DFT results

compound	symmetry	system	functional	remark	surface energy σ [J/m²]
Cu2Pd5	C2/m	(1 0 0) slab, 5.5 Å slab	WC	doubtful: it includes the strain energy of another functional's geometry	1.86
Zn2Mg2S3Se	P3m1	(11-20) slab, 5.9 Å slab	r2SCAN+SOC	doubtful: it includes the strain energy of another functional's geometry	0.57
NaCl-type CsI	-	(1 1 0) slab, 5.4 Å slab	LDA	doubtful: it includes the strain energy of another functional's geometry	0.18
CsSeO4	I41/amd	(001) surface, 14.6 Å film	r2SCAN	-	0.13
Ru3Rh	Cmcm	(001) surface, 6.5 Å film	PET-OMAD-S (machine-learned potential)	-	2.68
TiS	P-6m2	(11-20) surface, 9.8 Å film	BLYP	doubtful: it includes the strain energy of another functional's geometry	1.19
TaNbAl6	C2/m	(010) surface, 5.7 Å film	r2SCAN	doubtful: it includes the strain energy of another functional's geometry	2.18
HgGa	P213	(0 0 1) slab, 11.4 Å slab	PBE	-	0.05
zinc blende CdSe	F-43m	(1 1 0) slab, 6.6 Å slab	PBE	-	0.29
AlSrGeH	P3m1	(11-20) slab, 4.2 Å slab	optB88-vdW	doubtful: it includes the strain energy of another functional's geometry	0.93
FeNiP4	P2/m	(110) surface, 7.5 Å film	r2SCAN	doubtful: it includes the strain energy of another functional's geometry	1.09
SnPbS2	R-3m	(10-10) slab, 8.3 Å slab	PET-MAD-S 1.6 (machine-learned potential)	-	0.33